Formula & Case & Theory & Remark & Result \\
\hline
bare noncrystalline Al$_{2}$O$_{3}$ & tetrakis(dimethylamido)hafnium adsorbed on a full inhibitor layer of aniline (bound by aniline → C6H6N* + H*; 2.7 per nm²), less one molecule per cell,, 1.11 nm² supercell & optB88-vdW//r2SCAN+rVV10 & not checked against measurements; one patch of a glass that a learned potential made & molecular adsorption energy (negative if bound) -1.66 eV \\
amorphous WO$_{3}$ with 4.1 OH/nm² (model of the native oxide on W) & reaction C5H13O2Si* + H2 → C5H14O2Si + H* at a full inhibitor layer of trimethoxy(propyl)silane (bound by Si(nPr)(OMe)3 + H* → SiC5H13O2* + CH4O; 2.0 per nm²), surface cell area 1.46 nm², p = 10 Pa & transition-state theory on rev-vdW-DF2//r2SCAN+rVV10 & r2SCAN+rVV10 missed its lab check on layers' densities and losses; one patch of a glass that a learned potential made; the saddle covers only part of the step; with estimated vibrations & log10 of the rate constant of the reaction from the adsorbed state in s⁻¹ (250 °C) -12.9 \\
bare W(110) & reaction HfCl4 → HfCl3* + Cl* at a full inhibitor layer of 3-hexyne (bound by hexyne → C6H9* + ½ H2; 3.4 per nm²), less one molecule per cell,, 1.48 nm² cell, gas at 10 Pa & transition-state theory on optB88-vdW//r2SCAN+rVV10 & not checked against measurements; from a constrained structure, not a true saddle; the top may be a constrained point on the way into the layer; with estimated vibrations & Arrhenius activation energy of the reaction from the adsorbed state (250 °C) 0.26 eV; log10 of the reverse rate constant in s⁻¹ (250 °C) 1.0 \\
bare Cu(100) & full inhibitor layer of butanethiol (bound by BuSH → C4H9S* + ½ H2), 1.01 nm² cell, 5.9 molecules per nm² & r2SCAN+rVV10 & this method missed its lab check on layers' densities and losses & mean reaction energy per molecule -1.80 eV \\
bare noncrystalline HfO$_{2}$ & tetrakis(dimethylamido)hafnium adsorbed on a full inhibitor layer of butanethiol (bound by BuSH → C4H9S* + H*; 0.8 per nm²), surface cell area 1.19 nm², p = 10 Pa & transition-state theory on rev-vdW-DF2//r2SCAN+rVV10 & not checked against measurements; one patch of a glass that a learned potential made; with estimated vibrations & log10 of the equilibrium fractional coverage by the intact molecule, ignoring reactions (250 °C) 0.0 \\
β-Si3N4(0001) with 6.0 Cl and 6.0 NH per nm² & reaction N-H* + RuCp2 → N-Ru(C5H5)* + CpH (RuCp2 = bis(cyclopentadienyl)ruthenium), 1.50 nm² cell & HSE06-D3(BJ)//r2SCAN+rVV10 & not checked against measurements & reaction energy (from the separated reactants to the separated products) 3.09 eV \\
AlN(0001), with NH2 on three in four of the top Al atoms and NH3 on the rest, carrying the product of N-H* + MoCp2H2 → N-MoH2(C5H5)* + CpH & H2 adsorbed, 1.00 nm² supercell & r2SCAN+rVV10 & the polar slab has an unscreened field; the precursor's own reaction is doubtful & shortest distance from the molecule's H to the surface's H 2.42 Å; net Bader charge of the adsorbed molecule -0.01 e \\
(0001)-oriented wurtzite ZnO with a hydroxyl-terminated surface carrying 5.6 bridged OH groups/nm² & reaction HfCl4 → HfCl3* + Cl* at a full inhibitor layer of aniline (bound by aniline + OH* → C6H6N* + H2O; 4.9 per nm²), less one molecule per cell,, 1.44 nm² supercell & rev-vdW-DF2//r2SCAN+rVV10 & not checked against measurements; from a constrained structure, not a true saddle; the polar slab has an unscreened field; the top may be a constrained point on the way into the layer & transition-state energy (relative to the separated reactants) 0.71 eV \\
bare WC(0001), ending in W & reaction Hf(NEtMe)4 → Hf(NEtMe)3* + NEtMe* (Hf(NEtMe)4 = tetrakis(ethylmethylamido)hafnium), 0.88 nm² cell & rev-vdW-DF2//r2SCAN+rVV10 & not checked against measurements & reaction energy (from the separated reactants to the adsorbed products) -2.86 eV \\
amorphous MoO3 with 4.1 OH per nm² (a model of molybdenum's native oxide) & reaction Ru(PhEt)(Et-chd) → C16H21Ru* + H* (by C-H scission; Ru(PhEt)(Et-chd) = (1-ethyl-1,4-cyclohexadiene)(ethylbenzene)ruthenium), 1.46 nm² cell, gas at 10 Pa & transition-state theory on r2SCAN+rVV10 & this method missed its lab check on sticking probabilities; a by-product's leaving isn't counted; a lower path may exist; an upper limit; from a constrained structure, not a true saddle; its electronic state is in doubt; one patch of a glass that a learned potential made; other bonds change too; the product can fall back, so it assumes a further step that takes 1 s; with estimated vibrations & log10 of the net rate per site in s⁻¹, ignoring competing reactions (150 °C) -6.7; log10 of the net rate per site in s⁻¹, ignoring competing reactions (250 °C) -3.5; log10 of the net rate per site in s⁻¹, ignoring competing reactions (350 °C) -2.9; log10 of the net rate per site in s⁻¹, ignoring competing reactions (450 °C) -2.9 \\
CoSi$_{2}$(111) terminating in a Si-Co-Si sandwich layer, without adsorbates & inhibitor layer of aniline (bound by aniline → C6H6N* + H*), 1.10 nm² supercell & RPBE//r2SCAN+rVV10 & r2SCAN+rVV10 missed its lab check on layers' densities and losses & saturation coverage (until sites run out or further molecules gain over 0.6 eV less than the first) 2.7 molecules per nm² \\
NH-covered TiN(111) with one group on every site that the next nitrogen layer would occupy & reaction Mo(CO)6 → Mo(CO)5* + CO, 0.93 nm² supercell & RPBE//r2SCAN+rVV10 & not checked against measurements & reaction energy (from the separated reactants to the adsorbed products) 1.54 eV; reaction energy (from the separated reactants to the separated products) 1.50 eV; desorption energy of the gaseous product -0.04 eV \\
bare TaN(100), cubic phase, distorted & MoO2Cl2 adsorbed on a full inhibitor layer of aniline (bound by aniline → C6H6N* + ½ H2; 3.9 per nm²), less one molecule per cell,, 1.54 nm² supercell & transition-state theory on r2SCAN+rVV10 & not checked against measurements; its electronic state is in doubt; the ideal slab's distortion is peculiar to this cell; with estimated vibrations & Arrhenius activation energy of molecular desorption (400 °C) 5.97 eV; log10 of the prefactor of molecular desorption in s⁻¹ (400 °C) 19.8; log10 of the rate constant of molecular desorption in s⁻¹ (250 °C) -37.8; log10 of the rate constant of molecular desorption in s⁻¹ (400 °C) -24.9; log10 of the rate constant of molecular desorption in s⁻¹ (550 °C) -16.8 \\
hydroxylated m-ZrO$_{2}$($\bar{1}$11) surface (4.5 bridging OH/nm²) & H2O adsorbed on a full inhibitor layer of ethanol (bound by EtOH + OH* → C2H5O* + H2O; 4.5 per nm²), 1.33 nm² supercell & r2SCAN+rVV10 & - & change in the cell's dipole moment on adsorption (positive if its positive end points outward) 0.01 e Å; zero-point correction to the adsorption energy 0.10 eV; harmonic entropy of adsorption (250 °C, 1 bar) -161 J/(mol K) \\
amorphous SiO$_{2}$ film surface with an areal OH density of 4.1/nm² & reaction O-H* + Si(nBu)(OH)3 → O-Si(nBu)(OH)2* + H2O (Si(nBu)(OH)3 = butyltrihydroxysilane), surface cell area 1.45 nm², p = 10 Pa & transition-state theory on r2SCAN+rVV10 & this method missed its lab check on sticking probabilities; one patch of a glass that a learned potential made; the slab has a lower form; with estimated vibrations & Arrhenius activation energy of the reaction from the adsorbed state (250 °C) 1.14 eV; log10 of the reverse rate constant in s⁻¹ (250 °C) -2.2; log10 of the reaction probability per collision (250 °C) -6.7 \\
pristine Ru(0001) & reaction Ru(EtCp)2 → C14H17Ru* + H* (by C-H scission; Ru(EtCp)2 = bis(ethylcyclopentadienyl)ruthenium) at a full inhibitor layer of pinacolborane (bound by HBpin → BC6H12O2* + ½ H2; 2.5 per nm²), less one molecule per cell,, surface cell area 1.57 nm², p = 10 Pa & transition-state theory on r2SCAN+rVV10 & not checked against measurements; a spectator ligand has slipped on or left its metal; an unconfirmed saddle; with estimated vibrations & log10 of the reverse rate constant in s⁻¹ (250 °C) 7.9 \\
pristine Mo(110) & reaction C5H4N* + H2 → pyridine + H* at a full inhibitor layer of pyridine (bound by pyridine → C5H4N* + ½ H2; 4.6 per nm²), 1.54 nm² supercell & r2SCAN+rVV10 & this method missed its lab check on layers' densities and losses & reaction energy (from the separated reactants to the adsorbed products) 0.46 eV; reaction energy (from the separated reactants to the separated products) 0.96 eV; desorption energy of the gaseous product 0.50 eV \\
disordered RuO2 layer on Ru(0001), with 3.8 OH per nm² (a model of ruthenium's native oxide), carrying the product of O-H* + RuO4 → O-RuO3(OH)* & reaction RuO3(OH)* + H2 → (RuO3(OH)·H2)* (with its H-H bond parted), 1.57 nm² supercell & rev-vdW-DF2//r2SCAN+rVV10 & not checked against measurements; its electronic state is in doubt; one patch of a glass that a learned potential made; the reference surface relaxed to a lower form; the surface rearranged as it relaxed & activation barrier (from the adsorbed state) 0.87 eV; transition-state energy (relative to the separated reactants) 0.89 eV; reaction energy (from the separated reactants to the adsorbed products) -1.69 eV \\
wurtzite CoO(0001) with 5.7 bridging OH per nm² (a model of cobalt's native oxide), carrying the product of Mo(CO)6 → Mo(CO)5* + CO & reaction Mo(CO)5* + H2 → Mo(CO)5(H2) (which leaves the surface), surface cell area 1.40 nm², p = 10 Pa & transition-state theory on HSE06-D3(BJ)//r2SCAN+rVV10 & not checked against measurements & log10 of the net rate per site in s⁻¹, ignoring competing reactions (150 °C) -5.3; log10 of the net rate per site in s⁻¹, ignoring competing reactions (250 °C) -3.7; log10 of the net rate per site in s⁻¹, ignoring competing reactions (350 °C) -2.5; log10 of the net rate per site in s⁻¹, ignoring competing reactions (450 °C) -1.7 \\